Task: estimate the harmonic transition-state theory on r²SCAN+rVV10//rev-vdW-DF2 result for the surface reaction CH2CH* + O* ⟶ C2H2* + OH* on the Ru(10-15) slab (remark: the same calculation in rev-vdW-DF2 missed its lab check on barriers).
Answer: log10 k_fwd (s⁻¹ per site, unit coverages) at 200 °C -1.3, log10 k_fwd (s⁻¹ per site, unit coverages) at 300 °C 1.2, log10 k_fwd (s⁻¹ per site, unit coverages) at 400 °C 3.1 and log₁₀(k_−1/s⁻¹), reverse step, per site with θ = 1 for each reacting adsorbate, T = 300 °C -1.1

Task: estimate the harmonic transition-state theory on RPBE//rev-vdW-DF2 result for MoH2* → MoH* + H* on Mo(321).
Answer: log₁₀ of the forward rate constant kf (s⁻¹) at 200 °C 11.5, log₁₀ of the forward rate constant kf (s⁻¹) at 300 °C 11.8, log₁₀ of the forward rate constant kf (s⁻¹) at 400 °C 12.0 and log₁₀(k_−1/s⁻¹), reverse step, per site with θ = 1 for each reacting adsorbate, T = 300 °C 10.1